Computed values

HSE06 on r2SCAN geometries gives an H atom (neighbours Ga at 1.53 Å (which has 3 O); nearest O at 2.53 and 2.57 Å) at an O vacancy holding one H (charge -1; as H on metal; the missing O was bonded to 1 In and 2 Ga; nearest metals Ga at 1.6 Å, In at 1.6 Å, Ga at 2.2 Å, In at 3.1 Å and Ga at 3.6 Å) in amorphous InGaZnO4 quenched at 3 K/ps (remark: such values missed their lab check, which had only other elements; a learned potential made the glass; metals trap two of the electrons, and in HSE06 such forms are almost never as stable as charge +1) a ²H quadrupole coupling constant C_Q of 0.090 MHz and an EFG asymmetry parameter η of 0.03.